Calculated properties

Q: What does rev-vdW-DF2 give for MoOCl3 adsorbed on Mo(110) precovered with 23.2 B per nm² (1.12 nm² cell) (remark: this method missed its lab check on clean surfaces)?
A: The adsorption energy E_ads (negative = bound) is -3.41 eV.